Simulation summary

SrSnZr2O6 (Pmm2, orthorhombic); SevenNet-l3i5 (machine-learned potential); G_H: 44.34 GPa; modulus of elasticity (Hill average): 116.0 GPa; VRH Poisson's ratio: 0.308; isotropic aggregate V_P: 5.470 km s⁻¹; transverse elastic wave velocity in the polycrystal: 2.880 km s⁻¹; elastic Debye temperature θ_D: 388.2 K
B3Al3As3Bi2Sb (Cm, monoclinic); MACE-MPA-0 (machine-learned potential); G_H: 29.90 GPa; modulus of elasticity (Hill average): 78.31 GPa; VRH Poisson's ratio: 0.309; isotropic aggregate V_P: 4.413 km s⁻¹; transverse elastic wave velocity in the polycrystal: 2.319 km s⁻¹; elastic Debye temperature θ_D: 276.2 K